Simulation summary

Q: What does r²SCAN+SOC give for the face-centered cubic palladium (311) surface (film 5.8 angstroms in thickness) (remark: doubtful: it includes the strain energy of another functional's geometry)?
A: The surface energy σ is 1.8 J m-2.
Experiment gives Pd (fcc, Fm-3m) a mean surface energy of 2.1 J/m².

Task: estimate the PBEsol result for the (11-20) surface of Hf6SnC (R-3) (8.5 Å film).
Answer: surface energy σ 2.0 J m-2

Q: What does vdW-DF-cx give for the Cr1 Ir2 Zn1 (110) surface (P4/mmm) (film 7.7 angstroms in thickness) (remark: doubtful: it includes the strain energy of another functional's geometry)?
A: The surface energy σ is 3.2 J m-2.

Task: estimate the PBEsol result for the Al1 Mg1 Y1 (10-10) surface (P6_3/mmc) (film 4.4 angstroms in thickness).
Answer: surface energy σ 1.4 J m-2